DFT results

| crystal | space group | system | functional | remark | result |
|---|---|---|---|---|---|
| CH3 adsorbed on bare W(110) | - | coverage 0.88 per nm², intact | vdW-DF2 | the same calculation in r2SCAN+rVV10 missed its lab check | binding energy to the surface (negative if bound) -1.91 eV |
| the aqueous equilibrium [In(HO2)(H2O)5]²⁺ + HO2⁻ ⇌ [In(HO2)2(H2O)4]⁺ + H2O | - | ligand, in any protonation state: peroxide | ωB97M-V/SMD//B3LYP-D4 with 12 explicit outer waters | this method missed its lab check; the method's mean absolute error on like measurements is 1.8 log units; a structure keeps a stray imaginary mode | log10 of the association constant at 25 °C 3.7; ΔG° of reaction at 25 °C -21.2 kJ/mol |
| gas-phase dissociative electron attachment e⁻ + Ge(allyl)Me3 → Ge(allyl)Me2⁻ + CH3 | - | - | ωB97M-V//ωB97X-D3(BJ) | not checked against measurements | Eth (thermochemical, 0 K) 1.98 eV |
| near-interface nitrogen vacancy in a-Al2O3/a-Si3N4 | - | 0.3 Å into the amorphous Si3N4 from interface 1, total charge +2, reaction: H in the N vacancy → the vacancy + H on a nearby anion | HISS + transition-state theory with a kT/h prefactor | one path at one site in one model; not checked against measurements | log10 of the ZPE-corrected forward rate constant in s⁻¹ at 125 °C -3.7; log10 of the ZPE-corrected forward rate constant in s⁻¹ at 400 °C 3.3; log10 kr (s⁻¹, ZPE-corrected, T = 125 °C) -23.6; log10 kr (s⁻¹, ZPE-corrected, T = 400 °C) -8.4 |
| Ni self-interstitial diffusion along the Σ3 (111)[1-10] symmetric tilt GB in CsCl-type NiAl | - | - | r2SCAN meta-GGA | not checked against measurements | defect segregation energy, E_seg, from the NiAl bulk to the boundary (negative for attraction) -3.67 eV |
| MgO | Fm-3m | C on O's site, charge +2, spin 1, about C2v symmetry, nucleus: O with 6 Mg at 1.92 to 2.16 Å, 3.11 Å from the atom with the most spin, mean of 2 alike | HSE06 hybrid DFT | this charge is never the stable one | ¹⁷O Fermi contact term -3.49 MHz; b(¹⁷O) in A∥ = a + 2b -1.94 MHz; ¹⁷O quadrupole coupling constant -0.57 MHz; electric field gradient asymmetry parameter 0.64; integrated spin magnetization in the atom's Voronoi volume 0.021 electrons; atomic s spin population ρs (PAW sphere) 0.001 electrons |
| gaseous CH3Si(CH2)CH3 | - | - | ωB97M-V//ωB97X-D3(BJ) | not checked against measurements; the ion is at best metastable | EA (adiabatic) -0.22 eV |
| hexagonal wurtzite Al0.67Sc0.33N with compensating cation and N vacancies at sublattice site fractions of 2.08% and 2.08% respectively | - | stress-free, one quasi-random Al31Sc16N47 cell, lowest unconstrained path found for polarization reversal in 48 formula units | r2SCAN+rVV10 | - | transition-state cell volume normalized per cation site 23.32 Å³; c/a (TS) 1.512; theoretical E_gap (at the transition state) 1.80 eV |